DFT results

We ran HSE06 ΔSCF on r2SCAN+rVV10 geometries on a Zr atom (bonded to 4 Cl, and to 3 O of the surface) of intact adsorbed ZrCl4 on hydroxylated anatase TiO2(001), with 4.7 terminal OH per nm² (coverage 0.78 per nm²) (remark: its lab check passed, but had no case like this; the real surface's full reconstruction is left out; its calibration, in a metal, may not carry over; less sure for a transition metal in a compound) and found that its Zr 3d5/2 binding energy (referenced to the vacuum level of the adsorbate-free surface, calibrated to one measured line) is 187.94 eV.
When a Zr atom (bonded to 4 N, and to O of the surface) of intact adsorbed Zr(NMe2)4 on 4H-SiC(0001) surface whose top silicon atoms each carry one chemisorbed OH (at a coverage of 1.02/nm²) is calculated with HSE06 ΔSCF on r2SCAN+rVV10 geometries (remark: its lab check passed, but had no case like this; an idealized termination; its calibration, in a metal, may not carry over; at best metastable, as a reacted form is lower; less sure for a transition metal in a compound), the Zr 3d5/2 binding energy (referenced to the vacuum level of the adsorbate-free surface, calibrated to one measured line) is 185.35 eV.
We ran r2SCAN ΔSCF on r2SCAN+rVV10 geometries on a surface Zr atom (bonded to 6 O and H, and to C of the adsorbate; 1.3 Å below the adsorbate-free surface's top heavy atom) beside intact adsorbed InMe3 on hydroxylated (-111) surface of monoclinic ZrO2 with 4.5 bridging OH groups per nm² (at a coverage of 0.75/nm²) (remark: its lab check passed, but had no case like this; its calibration, in a metal, may not carry over; a bond of the surface opens; less sure for a transition metal in a compound) and found that its Zr 3d5/2 binding energy (referenced to the vacuum level of the adsorbate-free surface, calibrated to one measured line) is 186.41 eV.
We ran PBEsol ΔSCF on r2SCAN+rVV10 geometries on a Zr atom (bonded to 4 N, and to O of the surface) of intact adsorbed Zr(NMe2)4 on dried a-SiO2 slab with a free OH coverage of 1.4 nm⁻² and strained Si exposed at the surface (at a coverage of 0.69/nm²) (remark: its lab check passed, but had no case like this; one small patch, and a learned potential made the glass; the surface is metastable, as it has a lower form; its calibration, in a metal, may not carry over; less sure for a transition metal in a compound) and found that its Zr 3d5/2 binding energy (referenced to the vacuum level of the adsorbate-free surface, calibrated to one measured line) is 186.83 eV.
We ran HSE06 ΔSCF on r2SCAN+rVV10 geometries on a Zr atom (in C8H25N4Zr; bonded to 4 N, and to O of the surface) of reacted Zr(NMe2)4 (turned into C8H25N4Zr (with H from the slab, on O)) on Si0.5Ge0.5(100), with OH on each dimer's Si and H on its Ge, on alternate sides of the row (coverage 0.82 per nm²) (remark: its lab check passed, but had no case like this; one random arrangement of the alloy; its calibration, in a metal, may not carry over; other products may be lower; less sure, as electrons probably drifted into a level that the hole pulls down; less sure for a transition metal in a compound) and found that its Zr 3d5/2 binding energy (referenced to the vacuum level of the adsorbate-free surface, calibrated to one measured line) is 184.93 eV.